DyGa3 intermetallic [No. 221], (111) surface
functional: r2SCAN meta-GGA
surface energy per unit area: 0.9 J/m^2

Ta3Mo intermetallic [No. 71], (114) surface
functional: r2SCAN meta-GGA
surface energy per unit area: 3.0 J/m^2

AlSiO3 [No. 162], (11-24) surface
functional: r²SCAN+rVV10
surface energy per unit area: 1.9 J/m^2

Ti5Os intermetallic [No. 12], (310) surface
functional: r2SCAN meta-GGA
surface energy per unit area: 2.3 J/m^2

zircon-type ThGeO4, (100) surface
functional: r2SCAN meta-GGA
surface energy per unit area: 0.9 J/m^2

AgCuHgSiTe4 [No. 82], (101) surface
functional: r2SCAN meta-GGA
surface energy per unit area: 0.3 J/m^2

rhodium indium silicide (Rh6In2Si) [No. 225], (100) surface
functional: r2SCAN meta-GGA
surface energy per unit area: 1.6 J/m^2

YPt2Zn4 intermetallic [No. 136], (210) surface
functional: r2SCAN meta-GGA
surface energy per unit area: 1.3 J/m^2

iron cobalt silicide (Fe8Co2Si) [No. 12], (310) surface
functional: r2SCAN meta-GGA
surface energy per unit area: 2.6 J/m^2

ZrNi2Si2 [I4/mmm], (105) surface, no spin
functional: r2SCAN meta-GGA
surface energy per unit area: 2.1 J/m^2

Mn3Fe intermetallic [No. 47], (001) surface
functional: r2SCAN meta-GGA
surface energy per unit area: 1.7 J/m^2

lithium copper antimonide (Li2CuSb) [No. 216], (111) surface
functional: r²SCAN+rVV10
remark: may be polar
surface energy per unit area: 0.7 J/m^2

LaGeH [No. 62], (011) surface
functional: r2SCAN meta-GGA
surface energy per unit area: 1.0 J/m^2

Sc2Pt4Al3 intermetallic [No. 64], (010) surface
functional: r2SCAN meta-GGA
surface energy per unit area: 1.6 J/m^2

barium zinc gallium fluoride (BaZnGaF7) [No. 14], (111) surface
functional: r2SCAN meta-GGA
surface energy per unit area: 0.5 J/m^2

lithium calcium phosphide (LiCaP) [No. 62], (201) surface
functional: r²SCAN+U
surface energy per unit area: 1.0 J/m^2

Ta6Cu8Be15 intermetallic [No. 225], (111) surface
functional: r2SCAN meta-GGA
surface energy per unit area: 2.7 J/m^2

magnesium gallium fluoride (MgGaF5) [No. 2], (11-4) surface
functional: r2SCAN meta-GGA
remark: perhaps lowered by a distortion
surface energy per unit area: 0.5 J/m^2

Ba2Zn intermetallic [No. 139], (107) surface
functional: r²SCAN+rVV10
surface energy per unit area: 0.5 J/m^2

magnesium mercury tin phosphide (MgHgSn2P4) [No. 82], (101) surface
functional: r²SCAN+rVV10
remark: may be polar
surface energy per unit area: 0.9 J/m^2

AlSiTe [No. 166], (0001) surface
functional: r²SCAN+rVV10
surface energy per unit area: 0.1 J/m^2

palladium indium arsenide (Pd2InAs) [No. 14], (110) surface
functional: r2SCAN meta-GGA
surface energy per unit area: 0.9 J/m^2

GaAl4Sb5 [Imm2], (152) surface
functional: r2SCAN meta-GGA
surface energy per unit area: 0.6 J/m^2

thallium mercury tin sulfide (Tl2HgSnS4) [No. 121], (110) surface
functional: r²SCAN+rVV10
remark: may be polar
surface energy per unit area: 0.7 J/m^2